Simulation summary

A neutral Cl vacancy (7-fold site) in CsKCl2 (P21/m) (32-atom cell) was studied in LAK, where its net spin magnetization integrated over the cell equals 1 μ_B and its max. atomic spin moment ms equals 0.024 μ_B.
Within r2SCAN meta-GGA, P_O in CdO (Fm-3m) (sublattice concentration 1/16) (remark: doubtful: the moment doesn't fit the electron count, so bands are partly filled on this k-mesh) is found to have a net spin magnetization integrated over the cell of 0.849 μ_B and a max. atomic spin moment ms of 0.129 μ_B.